With r2SCAN+rVV10, we obtain for GeInSbTe4 (Cm) a mean distance between the indium site and the 6 closest atoms of 3.030 Å.